Crystal	Case	Method	Net spin moment of the cell [μB]	Largest spin moment on one atom [μB]
pyrite-type PtN2	Nb-on-Pt substitution (Nb_Pt), sublattice concentration 1/8	r2SCAN	0.999	0.710